Computed values

ordered Ga0.75Al0.25As0.75Sb0.25 [Pmm2, No. 25]; DFT-r2SCAN; formation energy per atom: -0.42 eV/atom